Within DFT-r2SCAN, YAlO3 in Pnma is found to have a density ρ of 5.35 g cm⁻³, a formation energy ΔEcp relative to the most competing phases of -2 meV/atom and a cohesive energy Ec of 6.89 eV/atom. When YAlO3 (Pnma) is measured, the density is 5.37 g/cm³ (298 K, Ce-activated). Within rev-vdW-DF2, Ca2N (dicalcium nitride) in R-3m, No. 166 is found to have a density ρ of 2.24 g cm⁻³, a formation energy ΔEcp relative to the most competing phases of -75 meV/atom and a N(EF) of 0.31 per eV per atom. ErZnF5 in Immm, No. 71 was studied in DFT-r2SCAN, where its density ρ equals 6.78 g cm⁻³ and its formation energy ΔEcp relative to the most competing phases equals 35 meV/atom. Cs2SnSe3 in Cmcm, No. 63 was studied in r2SCAN+rVV10, where its density ρ equals 4.61 g cm⁻³, its formation energy ΔEcp relative to the most competing phases equals 49 meV/atom and its cohesive energy Ec equals 3.25 eV/atom.